Simulation summary

trigonal Cu2RhSc3 [P-3m1, No. 164] was studied in SevenNet-l3i5 (machine-learned potential), where its G_VRH equals 31.61 GPa, its Young's modulus (Voigt–Reuss–Hill average) equals 86.36 GPa, its C11 equals 149.2 GPa, its C12 equals 85.66 GPa, its C13 equals 87.13 GPa and its C33 equals 147.9 GPa.
monoclinic MoCr2WZr2 [C2/m, No. 12] was studied in DFT-r2SCAN, where its average distance d_avg from Mo to the 6 nearest atoms equals 2.615 Å and its average distance d_avg from Cr to the 6 nearest atoms equals 2.595 Å.
Zr substituting for Y in YCu2BiO2Se2 [P4mm] (1 in 4) was studied in PET-OMat-S (machine-learned potential), where its substitutional energy equals 1.4 eV.
A neutral vacant Ba site in monoclinic SrBaSiO4 [P21/m, No. 11] (28-site supercell, all Δμ = 0 relative to the elemental phases) was studied in r2SCAN+D4, where its E_f equals 10.0 eV.
A Ge substitutional on Co in a sheet of AlCoCl6 (1/4 substitution) was studied in HISS (remark: doubtful: the run may have ended in a false, metastable or unconverged electronic or spin state), where its valence band maximum below the vacuum level equals 8.1 eV.
A neutral H interstitial in SrZrCu10 [Pmmm] (24-atom cell) was studied in DFT-HSE06, where its mean density of states in a window of roughly ±0.4 eV centred on EF equals 0.359 states/eV per atom.
monoclinic Cu2B2S2TeSe [C2, No. 5] was studied in PBEsol+D3(BJ) (remark: doubtful: it includes the strain energy of another functional's geometry), where its E_mix (ref. CuBSSe and CuBSTe, both I212121) equals 8.429 meV atom⁻¹.
Within vdW-DF3-opt2, a neutral vacant Cl site in rhombohedral ScHCl [R-3m, No. 166] (24-atom simulation cell) is found to have a mean density of states in a window of roughly ±0.4 eV centred on EF of 0.243 states/eV per atom.
Within PET-OMAD-S (machine-learned potential), tetragonal Cu2RhSc [I4/mmm, No. 139] is found to have a C44 of 79.51 GPa, a νH of 0.325, an isotropic aggregate VP of 5.108 km s⁻¹, a vt (polycrystal) of 2.603 km s⁻¹ and a ΘD (elastic) of 362.8 K.
A Se substitutional on S (next to 3 Re) in rhombohedral SnRe3S4Te4 [R3m, No. 160] (1/16 substitution) was studied in DFT-PBEsol, where its substitutional energy equals 0.4 eV.
rhombohedral Al4Ga3P7 [R3, No. 146] was studied in DFT-HSE06, where its calculated largest gap near EF equals 2.291 eV and its calculated energy gap between occupied and unoccupied states equals 2.291 eV.
A Sb substitutional on Bi in monoclinic BiSc4Se2 [P21/m, No. 11] (1/4 substitution) was studied in DFT-HSE06, where its substitutional energy equals -0.7 eV.
La4SbS3 [Pmmm] was studied in N12, where its calculated bandgap equals 0.0 eV.
The (11-20) surface of hexagonal GaZnTa4C2 [P-6m2, No. 187] (4.6 Å thick) was studied in DFT-HSE06, where its calculated bandgap equals 0.0 eV.
Within DFT-HSE06, monoclinic ZnHgBe2TeSe3 [Cm, No. 8] is found to have a calculated bandgap of 1.5 eV.
Within WC, the (10-10) surface of hexagonal Sn3Pt2Sc3 [P-62m, No. 189] (6.4 Å thick) is found to have a mean density of states in a window of roughly ±0.2 eV centred on EF of 0.621 states/eV per atom.